DFT (PBEsol) predicts that Ba2Si3Ge (C2221) has a mass density of 4.675 g/cm³, a mean NN distance of 2.684 Å, an a of 6.563 Å, a b of 14.23 Å and a cell parameter along the c axis of 6.564 Å.
rVV10 predicts that ordered Sn0.5Ge0.5S (Pmc21) has a formation enthalpy of -0.5 eV atom⁻¹.
DFT-LDA predicts that tantalum oxide (Ta2O5) (Pmm2) (+0.8% isotropic strain within the (001) plane) has a hole effective mass (harmonic mean over directions) of 1.837 m_e, a strain energy of 1.769 meV atom⁻¹ and an average in-plane stress (tensile positive) of 3.260 GPa.
r2SCAN meta-GGA gives orthorhombic TlI a theoretical Eg^dir of 2.462 eV. When it is measured, the band gap is 2.79 eV.
DFT (PBE) gives a free-standing 2D crystal of ordered GeS0.5Se0.5 (strained -1% along both in-plane axes) (remark: doubtful) an electron effective mass of 0.18 m_e.
DFT (PBEsol) gives ordered Ge0.5Si0.5O2 (Imm2) a relative energy E_rel (reference: P-421m ordering) of 4.739 meV atom⁻¹.
rev-vdW-DF2 predicts that LaCu4Al8 intermetallic (I4/mmm) has a theoretical energy band gap of 0.0 eV.
PET-OMat-S (machine-learned potential) predicts that Ag2CoSn (P4/nmm) has a formation enthalpy of 0.1 eV atom⁻¹.
HSEsol gives Heusler SnFe2Ti (Fm-3m) (sheared by +3.38% between the [001] and [110] axes) a theoretical Eg^dir of 1.420 eV.
PBE+D3(BJ) predicts that ordered W0.75Mo0.25Se2 (Pmm2) has a hole effective mass (harmonic mean over directions) of 0.860 m_e.
DFT (PBEsol) predicts that LaZnGa intermetallic (P-6m2) has a density of states within about 0.2 eV of the Fermi energy of 0.916 states/eV per atom and an avg. Fermi velocity vF of 3.247 10⁵ m/s.
DFT (PBE) gives lithium copper manganese sulfide (LiCuMn4S8) (F-43m) (in the LiCuTi4S8 lattice) (remark: doubtful) a density of states within about 0.4 eV of the Fermi energy of 0.562 states/eV per atom and a spin polarization ratio near the Fermi energy of -9.19 %.